According to GGA-PBEsol, the band of the antisymmetric deformation of SiH3 bonded to Ge (4 modes per cell) at the reacting site after the step Si2H6(g) → SiH3* + SiH3* (at the two atoms of one dimer (bare Ge and bare Ge)) on otherwise H-terminated Ge(001)-2×1 (2.6 nm² supercell) (remark: not checked against measurements; the product may have lower forms) has an integrated IR absorption intensity per cell, polarised along the surface normal of 6.6 km/mol. At the rev-vdW-DF2 level, the band of the Si-O stretch of O bonded to Hf and Si (mixed with the Hf-O stretch of O bonded to Hf and Si; one mode per cell) at the reacting site before the step Hf-O-H* + ZrCl4 → Hf-O-ZrCl3* + HCl (earlier: HfCl4 binds at O-H and loses Cl as HCl, then H2O replaces the grafted group's Cl with OH, releasing HCl (three times)) on α-cristobalite SiO₂(101) surface with 4.9 single silanol groups per nm² (1.6 nm² supercell) (remark: not checked against measurements) shows an integrated IR absorption intensity per cell, polarised along the surface normal of 420 km/mol. According to GGA-PBEsol, the band of the scissor of NH2 bonded to Hf and Si (one mode per cell) at the reacting site after the step N-H* + HfCl4 → N-HfCl3* + HCl on Si(100)-(2×1), with one NH2 and one H on each dimer, and every NH2 on the same side of the row (1.2 nm² cell) (remark: not checked against measurements; the product may have lower forms; rough, from few k-points) has an IIR per cell (in-plane, x + y) of 70 km/mol. At the GGA-PBEsol level, the band of the O-H stretch of OH bonded to Hf (one mode per cell) at the reacting site after the step (O)2HfCl2* + H2O → (O)2HfCl(OH)* + HCl (earlier: HfCl4 binds at O-H and loses Cl as HCl, then the grafted group loses Cl as HCl to another O-H) on hydroxylated monoclinic HfO2(-111), with 2.3 terminal OH and 2.3 bridging OH per nm² (1.3 nm² cell) (remark: not checked against measurements; the product may have lower forms; rough, from few k-points) shows an IIR per cell (in-plane, x + y) of 10 km/mol. According to rev-vdW-DF2, the band of the antisymmetric Si-Cl stretch of Cl bonded to Si (mixed with the skeletal bend at Si bonded to three Cl and O; 2 modes per cell) at the reacting site after the step O-H* + SiCl4 → O-SiCl3* + HCl on hydroxylated α-Al₂O₃(0001) with a bridging OH density of 15.3 nm⁻² (1.4 nm² supercell) (remark: not checked against measurements; the product may have lower forms; less sure, as it couples to atoms that were held) has an integrated IR absorption intensity per cell, polarised along the surface normal of 3.0 km/mol. At the GGA-PBEsol level, the band of the Si-N stretch of NH2 bonded to Si (mixed with the motion of the slab's own bonds; 2 modes per cell) at the reacting site before the step N-H* + SiMe2(NMe2)2 → N-SiMe(NMe2)2* + CH4 on β-Si₃N₄(0001) with NH₂ and NH coverages of 6.0 and 6.0 nm⁻² (1.5 nm² supercell) (remark: not checked against measurements) shows an integrated IR absorption intensity per cell, polarised along the surface normal of 19 km/mol. According to GGA-PBEsol, the band of the antisymmetric N-H stretch of weakly hydrogen-bonded NH2 bonded to Al (6 modes per cell) on AlN(0001) with 0.75 ML NH₂ and 0.25 ML NH₃ on the top-layer Al atoms (1.0 nm² supercell) (remark: not checked against measurements; the slab has an unscreened polarization field; rough, from few k-points) has an IIR per cell (in-plane, x + y) of 750 km/mol. At the GGA-PBEsol level, the band of the Ti-F stretch of F bonded to Ti (one mode per cell) on fluorinated anatase TiO2(101), with 5.2 terminal F and 5.2 bridging F per nm² (1.2 nm² supercell) (remark: not checked against measurements) shows an integrated IR absorption intensity per cell, polarised along the surface normal of 390 km/mol. At the GGA-PBEsol level, the band of the bend of OH bonded to two In (one mode per cell) at the reacting site before the step O-H* + SiMe3(NMe2) → O-SiMe3* + HNMe2 on hydroxyl-terminated bixbyite In₂O₃(111) with 3.4 bridging OH groups per square nanometer (1.8 nm² supercell) (remark: not checked against measurements; rough, from few k-points) shows an IIR per cell (in-plane, x + y) of 73 km/mol. At the GGA-PBEsol level, the band of the O-H stretch of hydrogen-bonded OH bonded to Si (3 modes per cell) at the reacting site before the step O-H* + SiMe3(NMe2) → O-SiMe3* + HNMe2 on 4H-SiC(0001), with one OH on each top Si atom (1.0 nm² cell) (remark: not checked against measurements; an idealized termination; rough, from few k-points) shows an IIR per cell (in-plane, x + y) of 1400 km/mol. According to GGA-PBEsol, the band of the antisymmetric Ga-N stretch of NH bonded to three Ga (mixed with the skeletal bend at NH bonded to three Ga; skeletal bend at Ga bonded to four N; 11 modes per cell) on GaN(10-10), with one NH2 on each top Ga and one H on each top N (1.0 nm² cell) (remark: not checked against measurements; less sure, as it couples to atoms that were held) has an integrated IR absorption intensity per cell, polarised along the surface normal of 2.8 km/mol. At the GGA-PBEsol level, the band of the symmetric C-H stretch of CH3 bonded to C (one mode per cell) at the reacting site after the step EtSH → SEt* + H* (EtSH dissociates at a bond to H) on bare (111)-oriented Cu (0.9 nm² supercell) (remark: not checked against measurements; the product may have lower forms) shows an integrated IR absorption intensity per cell, polarised along the surface normal of 0.7 km/mol.